We ran r²SCAN+SOC on V9W in P2_1/m and found that its density of states within about 0.4 eV of the Fermi level is 1.441 states/eV per atom.